Calculated properties

Q: What does DFT-PBE give for CaPt (F-43m)?
A: The calculated electronic band gap is 1.50 eV.

Task: estimate the DFT (r2SCAN) result for LiSrH3 (P-3m1).
Answer: calculated electronic band gap 2.67 eV

Task: estimate the DFT (r2SCAN) result for CaPrAlO4 (I4mm) (remark: 4f levels left out).
Answer: calculated electronic band gap 3.50 eV

Task: estimate the hybrid DFT (HSE06) result for TlBa2O3Br (P4/nmm).
Answer: calculated electronic band gap 1.02 eV

Q: What does hybrid DFT (HSE06) give for TlInO2Cl2 (Pmm2)?
A: The calculated electronic band gap is 2.56 eV.

Task: estimate the DFT-PBE result for V7Pd (Im-3m).
Answer: calculated electronic band gap 0.00 eV

Task: estimate the r2SCAN+rVV10 result for K2NiC2 (P-3m1).
Answer: calculated electronic band gap 0.38 eV

Task: estimate the DFT (r2SCAN) result for Cu2ZnB2S5 (P21) (no spin).
Answer: calculated electronic band gap 1.10 eV

Task: estimate the DD-r2SCANH with spin-orbit coupling result for Rb2PbO3 (Pnma).
Answer: calculated electronic band gap 3.96 eV

Q: What does hybrid DFT (HSE06) give for Ag3PO4 (Cm)?
A: The calculated electronic band gap is 1.67 eV.

Q: What does DFT-PBE give for LuRhSn (P-62m)?
A: The calculated electronic band gap is 0.00 eV.

Q: What does hybrid DFT (HSE06) give for BeMnSe2 (I-42d)?
A: The calculated electronic band gap is 3.49 eV.

Task: estimate the DFT (r2SCAN) result for CoCrO(PO4) (C2/c).
Answer: calculated electronic band gap 1.63 eV

Q: What does hybrid DFT (HSE06) give for AgBO2 (I-42d)?
A: The calculated electronic band gap is 2.88 eV.

Task: estimate the r2SCAN+rVV10 result for La10Ru5Cl4 (C2/m).
Answer: calculated electronic band gap 0.00 eV

Q: What does DFT-PBE give for LaSCl (Pnma)?
A: The calculated electronic band gap is 1.91 eV.

Task: estimate the DFT-PBE result for YMoSbO6 (P2_1).
Answer: calculated electronic band gap 2.74 eV

Task: estimate the DFT (r2SCAN) result for Bi6O11 (C2) (no spin).
Answer: calculated electronic band gap 1.41 eV

Q: What does DFT (r2SCAN) give for Ba5Al9 (R-3m)?
A: The calculated electronic band gap is 0.00 eV.

Task: estimate the hybrid DFT (HSE06) result for PdSeS (Cm).
Answer: calculated electronic band gap 0.00 eV
Measurements on PdSeS (PdS2 type) find a band gap of 0.65 eV.

Q: What does GW (G0W0@HSE06) give for Rb2Sn2O3 (R-3m)?
A: The calculated electronic band gap is 2.64 eV.

Task: estimate the DFT (r2SCAN) result for Zr5HgZn4 (R-3m).
Answer: calculated electronic band gap 0.00 eV

Q: What does GW (G0W0@r2SCAN) give for α-LiSiON?
A: The calculated electronic band gap is 8.33 eV.

Q: What does hybrid DFT (HSE06) give for Cs2Hg3Te4 (P4_2/mbc)?
A: The calculated electronic band gap is 1.99 eV.

Q: What does DFT (r2SCAN) give for La5Sb3As (P6_3/mcm)?
A: The calculated electronic band gap is 0.00 eV.

Task: estimate the r2SCAN+U result for CaYScO4 (P4_122).
Answer: calculated electronic band gap 4.49 eV

Task: estimate the DFT-PBE result for Fe2P-type Pt2Ge (without spin polarization).
Answer: calculated electronic band gap 0.00 eV

Task: estimate the hybrid DFT (HSE06) result for NiFeVO4 (Imma).
Answer: calculated electronic band gap 2.21 eV

Task: estimate the DD-r2SCANH with spin-orbit coupling result for double perovskite Ba2LuBiO6.
Answer: calculated electronic band gap 4.27 eV

Task: estimate the hybrid DFT (HSE06) result for Lu2I2BrCl3 (C2).
Answer: calculated electronic band gap 4.49 eV

Task: estimate the DFT (r2SCAN) result for NaBa2IO6 (Fm-3m).
Answer: calculated electronic band gap 3.32 eV

Q: What does r2SCAN+D4 give for B2H2S3 (P-1)?
A: The calculated electronic band gap is 2.48 eV.